Computed values

Crystal  Symmetry  System  Functional  Remark  Result
V2CuS4  Imm2  at 20 GPa  r²SCAN+D3(BJ)-ATM  -  electronic DOS in a window of about ±0.2 eV centered on the Fermi energy 0.572 states/eV per atom
cubic ScGd3O  Pm-3m  pressurized to 4.5 GPa  HSE06  not the ground state  min. optical phonon freq. at Γ (imag. as negative) 96.52 cm-1
tetragonal PdTi2ScN  I4/mcm  -  SevenNet-0 (machine-learned potential)  -  elastic tensor component C11 226.1 GPa; elastic tensor component C12 131.0 GPa; elastic tensor component C13 105.8 GPa; elastic tensor component C33 206.7 GPa; elastic tensor component C44 -11.27 GPa
BaNiZnF6  P312  -  WC  -  min. optical phonon freq. at Γ (imag. as negative) 65.92 cm-1